Calculated properties

Q: What does r²SCAN give for O-site C near the a-SiO₂/a-InGaZnO₄ interface (2.5 Å into the amorphous InGaZnO4 from interface 2) (remark: one site in one model; one charge is only metastable; the glass itself may hold the carrier; includes a wider rearrangement of the stack; an unsure charge correction; the same calculation in HSE06 missed its lab check)?
A: The thermodynamic transition level ε(+6/+5) relative to the valence band maximum of amorphous InGaZnO₄ is 1.86 eV.

Task: estimate the HISS result for N replacing O, plus added F, near the interface of an amorphous Al₂O₃ layer on amorphous InGaZnO₄ (0.2 Å into the amorphous InGaZnO4 from interface 1) (remark: one site in one model; a metastable level in HSE06; includes a wider rearrangement of the stack; an unsure charge correction; its depth differs with its charge; the same calculation in HSE06 missed its lab check).
Answer: thermodynamic transition level ε(+6/+5) relative to the valence band maximum of amorphous InGaZnO₄ 2.15 eV

Task: estimate the TASK result for interstitial O near the interface of amorphous HfO2 on amorphous InGaZnO4 (4.5 Å into the amorphous InGaZnO4 from interface 2, bonded to 2 O at charge +2, bonded to 1 In + 2 Zn at charge -2) (remark: one site in one model; the glass itself may hold the carrier; the defect moves or rebonds away from this site; not converged with the cell's size; its depth differs with its charge; the same calculation in HSE06 missed its lab check).
Answer: thermodynamic transition level ε(0/-2) relative to the valence band maximum of amorphous InGaZnO₄ 0.86 eV